Interstitial O diffusion in Ni$_{2}$Al$_{3}$ (No. 164) was studied in PBEsol on rescaled r2SCAN geometries (remark: not checked against measurements; a lower path may have been missed; reaching this path from the most stable site may cost more), where its migration barrier for 3D diffusion without ZPE correction equals 3.21 eV and its activation energy for three-dimensional migration including r2SCAN zero-point energy equals 3.22 eV.
Interstitial Br diffusion in CuAl$_{2}$ (copper dialuminide) (No. 140) was studied in r2SCAN+rVV10 on rescaled r2SCAN geometries (remark: not checked against measurements; the small cell strains the interstitial, raising its energy; the small cell strains the saddle, raising its energy; the whole cell distorts at a saddle, so it may depend much on the cell's size; one hop wasn't confirmed by a DFT saddle, so a barrier may be higher), where its migration barrier for 3D diffusion without ZPE correction equals 2.07 eV and its activation energy for three-dimensional migration including r2SCAN zero-point energy equals 2.05 eV.
Interstitial N diffusion in NiSi (nickel monosilicide) (No. 62) was studied in r2SCAN+rVV10 on rescaled r2SCAN geometries (remark: not checked against measurements; one hop wasn't confirmed by a DFT saddle, so a barrier may be higher; reaching this path from the most stable site may cost more), where its migration barrier for 3D diffusion without ZPE correction equals 1.13 eV and its activation energy for three-dimensional migration including r2SCAN zero-point energy equals 1.10 eV.
Within r2SCAN+rVV10 on rescaled r2SCAN geometries, H migration by the interstitial mechanism in Ti2CN (I41/amd) (remark: not checked against measurements) is found to have a migration barrier for 3D diffusion without ZPE correction of 0.56 eV and an activation energy for three-dimensional migration including r2SCAN zero-point energy of 0.42 eV.
Interstitial H diffusion in Co (cobalt) (No. 225) (ferromagnetic) was studied in PBEsol on rescaled RPBE geometries (remark: the same calculation in RPBE missed its lab check on activation energies), where its migration barrier for 3D diffusion without ZPE correction equals 0.53 eV and its migration energy E$_{m}$ for three-dimensional diffusion including RPBE ZPE equals 0.56 eV.
Within r2SCAN, interstitial Cl diffusion in TaN (tantalum nitride) (No. 189) (at rest Cl takes a site of N and pushes that atom out) (remark: not checked against measurements; the small cell strains the interstitial, raising its energy; the small cell strains the saddle, raising its energy; a lower path may have been missed) is found to have a migration barrier for 3D diffusion without ZPE correction of 4.21 eV and a zero-point-corrected energy barrier to three-dimensional migration of 4.21 eV.
Interstitial H diffusion in RuTi (No. 221) was studied in PBEsol on rescaled r2SCAN geometries (remark: not checked against measurements), where its migration barrier for 3D diffusion without ZPE correction equals 0.31 eV and its activation energy for three-dimensional migration including r2SCAN zero-point energy equals 0.29 eV.
Within r2SCAN+rVV10 on rescaled r2SCAN geometries, F migration by the interstitial mechanism in Ru (P63/mmc) (remark: not checked against measurements; reaching this path from the most stable site may cost more) is found to have a migration barrier for 3D diffusion without ZPE correction of 0.96 eV and an activation energy for three-dimensional migration including r2SCAN zero-point energy of 0.94 eV.
Interstitial P diffusion in TiAl (titanium aluminide) (No. 123) was studied in PBEsol on rescaled r2SCAN geometries (remark: not checked against measurements; run without spin, though r2SCAN would give the crystal moments), where its migration barrier for 3D diffusion without ZPE correction equals 1.69 eV and its activation energy for three-dimensional migration including r2SCAN zero-point energy equals 1.65 eV.
Within RPBE on rescaled r2SCAN geometries, interstitial F diffusion in W (tungsten) (No. 229) (remark: not checked against measurements) is found to have a migration barrier for 3D diffusion without ZPE correction of 0.32 eV and an activation energy for three-dimensional migration including r2SCAN zero-point energy of 0.29 eV.
Within r2SCAN, interstitial S diffusion in Al$_{3}$Sc (scandium trialuminide) (No. 221) (remark: not checked against measurements) is found to have a migration barrier for 3D diffusion without ZPE correction of 0.88 eV and a zero-point-corrected energy barrier to three-dimensional migration of 0.89 eV.
Br migration by the interstitial mechanism in Ir (Fm-3m) was studied in r2SCAN+rVV10 on rescaled r2SCAN geometries (remark: not checked against measurements; the small cell strains the interstitial, raising its energy; the small cell strains the saddle, raising its energy), where its migration barrier for 3D diffusion without ZPE correction equals 1.37 eV and its activation energy for three-dimensional migration including r2SCAN zero-point energy equals 1.35 eV.
Interstitial N diffusion in Al (aluminum) (No. 225) was studied in PBEsol on rescaled r2SCAN geometries (remark: the same calculation in r2SCAN missed its lab check on diffusivities), where its migration barrier for 3D diffusion without ZPE correction equals 0.93 eV and its activation energy for three-dimensional migration including r2SCAN zero-point energy equals 0.89 eV.
Interstitial C diffusion in Ni$_{3}$Si (trinickel silicide) (No. 221) was studied in RPBE on rescaled r2SCAN geometries (remark: not checked against measurements), where its migration barrier for 3D diffusion without ZPE correction equals 1.93 eV and its activation energy for three-dimensional migration including r2SCAN zero-point energy equals 1.87 eV.
Interstitial B diffusion in TiN (titanium nitride) (No. 225) was studied in r2SCAN (remark: not checked against measurements), where its migration barrier for 3D diffusion without ZPE correction equals 1.03 eV and its zero-point-corrected energy barrier to three-dimensional migration equals 1.01 eV.
Interstitial B diffusion in NiAl (nickel monoaluminide) (No. 221) was studied in PBEsol on rescaled r2SCAN geometries (remark: not checked against measurements; one hop wasn't confirmed by a DFT saddle, so a barrier may be higher; a lower path may have been missed), where its migration barrier for 3D diffusion without ZPE correction equals 0.16 eV and its activation energy for three-dimensional migration including r2SCAN zero-point energy equals 0.13 eV.
Within r2SCAN+rVV10 on rescaled r2SCAN geometries, interstitial N diffusion in Nb (niobium) (No. 229) (remark: the same calculation in r2SCAN missed its lab check on diffusivities) is found to have a migration barrier for 3D diffusion without ZPE correction of 1.49 eV and an activation energy for three-dimensional migration including r2SCAN zero-point energy of 1.46 eV.
Interstitial O diffusion in Hf (hafnium) (No. 194) was studied in RPBE on rescaled r2SCAN geometries (remark: the same calculation in r2SCAN missed its lab check on diffusivities), where its migration barrier for 3D diffusion without ZPE correction equals 1.87 eV and its activation energy for three-dimensional migration including r2SCAN zero-point energy equals 1.87 eV.
Interstitial N diffusion in Mo (molybdenum) (No. 229) was studied in r2SCAN (remark: this method missed its lab check on diffusivities), where its migration barrier for 3D diffusion without ZPE correction equals 0.82 eV and its zero-point-corrected energy barrier to three-dimensional migration equals 0.81 eV.
H migration by the interstitial mechanism in ZrB2 (P6/mmm) was studied in PBEsol on rescaled r2SCAN geometries (remark: not checked against measurements), where its migration barrier for 3D diffusion without ZPE correction equals 1.17 eV and its activation energy for three-dimensional migration including r2SCAN zero-point energy equals 1.12 eV.
H migration by the interstitial mechanism in PtAl2 (Fm-3m) was studied in PBEsol on rescaled r2SCAN geometries (remark: not checked against measurements), where its migration barrier for 3D diffusion without ZPE correction equals 0.30 eV.
Within RPBE on rescaled r2SCAN geometries, interstitial O diffusion in RuSi (ruthenium monosilicide) (No. 221) (remark: not checked against measurements; reaching this path from the most stable site may cost more) is found to have a migration barrier for 3D diffusion without ZPE correction of 0.46 eV and an activation energy for three-dimensional migration including r2SCAN zero-point energy of 0.48 eV.
Interstitial C diffusion in Ni$_{2}$Si (dinickel silicide) (No. 62) was studied in RPBE on rescaled r2SCAN geometries (remark: not checked against measurements), where its migration barrier for 3D diffusion without ZPE correction equals 1.33 eV and its activation energy for three-dimensional migration including r2SCAN zero-point energy equals 1.29 eV.
Within RPBE on rescaled r2SCAN geometries, interstitial N diffusion in Ru$_{2}$Al$_{3}$ (No. 139) (remark: not checked against measurements; reaching this path from the most stable site may cost more) is found to have a migration barrier for 3D diffusion without ZPE correction of 2.08 eV and an activation energy for three-dimensional migration including r2SCAN zero-point energy of 2.05 eV.